rhombohedral YKS$_2$ (R-3m, no. 166) by GGA-PBE => bulk modulus 43 GPa
NiAs2V2O8 (P21/c) by r²SCAN => magnetic moment per atom 0.00 μB per atom
hexagonal Na$_6$SbBi (P-6m2, no. 187), +0.5% [1-100] uniaxial strain by DFT-LDA => average volume per atom 28.4 Å^3/atom
tetragonal Sn$_3$Pb$_2$BaO$_9$ (P4/mmm, no. 123) by WC => calculated lowest direct bandgap 1.271 eV
β-SiC, uniaxial [110] strain of +3%, laterally clamped by GLLB-SC => m$_e$* 0.31 m0; vs lab value: unstrained SiC (zincblende, F-43m): electron mass = 0.31 m_e
trigonal EuLaO$_3$ (P3m1, no. 156) by MACE-MPA-0 (machine-learned potential) => lowest Γ-point phonon frequency excluding acoustic modes (imaginary reported as negative) 86.71 cm⁻¹
rhombohedral ordered GaTe$_{0.5}$Se$_{0.5}$ (R3m, no. 160) by DFT-LDA => c$_{33}$ 31.57 GPa, c$_{44}$ 9.28 GPa, Poisson's ratio from the Hill-averaged bulk and shear moduli 0.254
rhombohedral PtNiF$_6$ (R-3, no. 148) by PET-OMat-S (machine-learned potential) => bulk modulus 38 GPa